First-principles data

Crystal  Space group  System  Method  Remark  Result
Ca3W2N6  I4/mmm  +2% biaxial strain in the (001) plane, other dimensions held  PET-OMat-S (machine-learned potential)  -  E(ε) − E(0) 12.15 meV atom⁻¹; avg. in-plane stress (+ = tension) 6.935 GPa
Pb6CdSnSe8  P2/m  -0.5% uniaxial strain along [100]  PBEsol  -  E(ε) − E(0) 0.112 meV atom⁻¹; stress along the uniaxial loading direction (positive for tension) -0.232 GPa
CuAgB₂Se₄  I4̄  +1.5% isotropic strain within the (001) plane  PET-MAD-S 1.6 (machine-learned potential)  -  E(ε) − E(0) 2.624 meV atom⁻¹; avg. in-plane stress (+ = tension) 1.500 GPa
Cu₃Sn  P6₃/mmc  sheared by +1.5% between the [0001] and [112̄0] axes  r²SCAN  -  E(ε) − E(0) 0.723 meV atom⁻¹; shear stress 1.046 GPa
ZrO2  P42/nmc  +0.75% shear strain between [100] and [001]  vdW-DF  -  E(ε) − E(0) 0.015 meV atom⁻¹; shear stress 0.067 GPa
gallium (Ga)  R3̄m  -0.75% isotropic strain within the (0001) plane  r²SCAN  doubtful  E(ε) − E(0) 1.252 meV atom⁻¹
CuHg₂InS₄  Cm  -3.6% equibiaxial strain in (100), other strain components zero  N12  -  E(ε) − E(0) 28.50 meV atom⁻¹; avg. in-plane stress (+ = tension) -5.479 GPa
Cu2HfP2  P-3m1  -1.5% biaxial strain in the (0001) plane  PET-OMAD-S (machine-learned potential)  -  E(ε) − E(0) 5.283 meV atom⁻¹; avg. in-plane stress (+ = tension) -3.949 GPa